* an isolated pair of neutral Ca and Se atoms, lowest electronic state found, spin-unrestricted: scalar-relativistic r2SCAN number of spin-up minus spin-down electrons with the atoms 2 Å apart 0.00, number of spin-up minus spin-down electrons with the atoms 2.2 Å apart 0.00
* an isolated pair of neutral Si and Ge atoms, lowest electronic state found, spin-unrestricted: scalar-relativistic CCSD(T) (remark: unlike r2SCAN's) number of spin-up minus spin-down electrons with the atoms 0.4 Å apart 0.00, number of spin-up minus spin-down electrons with the atoms 1.8 Å apart 0.00
* an isolated pair of neutral Se and W atoms, lowest electronic state found, spin-unrestricted: scalar-relativistic LDA (remark: unlike r2SCAN's) number of spin-up minus spin-down electrons with the atoms 2 Å apart 2, number of spin-up minus spin-down electrons with the atoms 2.2 Å apart 2
* isolated system of one neutral palladium atom and one neutral osmium atom, lowest-energy state found, separate α and β spatial orbitals: scalar-relativistic r2SCAN number of spin-up minus spin-down electrons with the atoms 1.8 Å apart 4, number of spin-up minus spin-down electrons with the atoms 2 Å apart 4, number of spin-up minus spin-down electrons with the atoms 2.2 Å apart 4
* an isolated pair of neutral Li and Se atoms, lowest electronic state found, spin-unrestricted: scalar-relativistic r2SCAN number of spin-up minus spin-down electrons with the atoms 0.8 Å apart 1, number of spin-up minus spin-down electrons with the atoms 0.9 Å apart 1, number of spin-up minus spin-down electrons with the atoms 1 Å apart 1, number of spin-up minus spin-down electrons with the atoms 1.1 Å apart 1, number of spin-up minus spin-down electrons with the atoms 1.2 Å apart 1, number of spin-up minus spin-down electrons with the atoms 1.3 Å apart 1
* isolated system of one neutral beryllium atom and one neutral chromium atom, lowest-energy state found, separate α and β spatial orbitals: scalar-relativistic Hartree-Fock (remark: unlike r2SCAN's) number of spin-up minus spin-down electrons with the atoms 0.125 Å apart 2, number of spin-up minus spin-down electrons with the atoms 0.15 Å apart 2, number of spin-up minus spin-down electrons with the atoms 0.2 Å apart 2, number of spin-up minus spin-down electrons with the atoms 0.25 Å apart 2, number of spin-up minus spin-down electrons with the atoms 0.3 Å apart 2, number of spin-up minus spin-down electrons with the atoms 0.4 Å apart 2
* isolated system of one neutral iron atom and one neutral antimony atom, lowest-energy state found, separate α and β spatial orbitals: scalar-relativistic r2SCAN number of spin-up minus spin-down electrons with the atoms 0.7 Å apart 3, number of spin-up minus spin-down electrons with the atoms 0.8 Å apart 3, number of spin-up minus spin-down electrons with the atoms 0.9 Å apart 1, number of spin-up minus spin-down electrons with the atoms 1 Å apart 3, number of spin-up minus spin-down electrons with the atoms 1.1 Å apart 3, number of spin-up minus spin-down electrons with the atoms 1.2 Å apart 1
* isolated system of one neutral chromium atom and one neutral xenon atom, lowest-energy state found, separate α and β spatial orbitals: scalar-relativistic ωB97M-V (remark: unlike r2SCAN's) number of spin-up minus spin-down electrons with the atoms 2 Å apart 4, number of spin-up minus spin-down electrons with the atoms 2.2 Å apart 4
* isolated system of one neutral neon atom and one neutral bismuth atom, lowest-energy state found, separate α and β spatial orbitals: scalar-relativistic LDA (remark: unlike r2SCAN's) number of spin-up minus spin-down electrons with the atoms 2 Å apart 1
* isolated system of one neutral boron atom and one neutral titanium atom, lowest-energy state found, separate α and β spatial orbitals: scalar-relativistic r2SCAN number of spin-up minus spin-down electrons with the atoms 1.4 Å apart 1, number of spin-up minus spin-down electrons with the atoms 1.5 Å apart 1, number of spin-up minus spin-down electrons with the atoms 1.6 Å apart 1
* an isolated pair of neutral As and Nb atoms, lowest electronic state found, spin-unrestricted: scalar-relativistic ωB97M-V (remark: unlike r2SCAN's) number of spin-up minus spin-down electrons with the atoms 1.1 Å apart 0.00, number of spin-up minus spin-down electrons with the atoms 1.5 Å apart 2
* an isolated pair of neutral In and La atoms, lowest electronic state found, spin-unrestricted: scalar-relativistic r2SCAN number of spin-up minus spin-down electrons with the atoms 0.9 Å apart 4, number of spin-up minus spin-down electrons with the atoms 1 Å apart 0.00, number of spin-up minus spin-down electrons with the atoms 1.1 Å apart 0.00, number of spin-up minus spin-down electrons with the atoms 1.2 Å apart 0.00, number of spin-up minus spin-down electrons with the atoms 1.3 Å apart 0.00, number of spin-up minus spin-down electrons with the atoms 1.4 Å apart 0.00
* an isolated pair of neutral Zr and Pd atoms, lowest electronic state found, spin-unrestricted: scalar-relativistic r2SCAN number of spin-up minus spin-down electrons with the atoms 1 Å apart 2, number of spin-up minus spin-down electrons with the atoms 1.1 Å apart 2, number of spin-up minus spin-down electrons with the atoms 1.2 Å apart 2, number of spin-up minus spin-down electrons with the atoms 1.3 Å apart 2, number of spin-up minus spin-down electrons with the atoms 1.4 Å apart 2, number of spin-up minus spin-down electrons with the atoms 1.5 Å apart 2
* isolated system of one neutral nickel atom and one neutral niobium atom, lowest-energy state found, separate α and β spatial orbitals: scalar-relativistic r2SCAN number of spin-up minus spin-down electrons with the atoms 0.25 Å apart 1, number of spin-up minus spin-down electrons with the atoms 0.3 Å apart 1, number of spin-up minus spin-down electrons with the atoms 0.35 Å apart 1, number of spin-up minus spin-down electrons with the atoms 0.4 Å apart 1, number of spin-up minus spin-down electrons with the atoms 0.45 Å apart 1, number of spin-up minus spin-down electrons with the atoms 0.5 Å apart 1
* isolated system of one neutral sodium atom and one neutral tellurium atom, lowest-energy state found, separate α and β spatial orbitals: scalar-relativistic LDA (remark: unlike r2SCAN's) number of spin-up minus spin-down electrons with the atoms 0.25 Å apart 1
* isolated system of one neutral boron atom and one neutral barium atom, lowest-energy state found, separate α and β spatial orbitals: scalar-relativistic r2SCAN number of spin-up minus spin-down electrons with the atoms 1 Å apart 1, number of spin-up minus spin-down electrons with the atoms 1.1 Å apart 1, number of spin-up minus spin-down electrons with the atoms 1.2 Å apart 1, number of spin-up minus spin-down electrons with the atoms 1.3 Å apart 1, number of spin-up minus spin-down electrons with the atoms 1.4 Å apart 1, number of spin-up minus spin-down electrons with the atoms 1.5 Å apart 1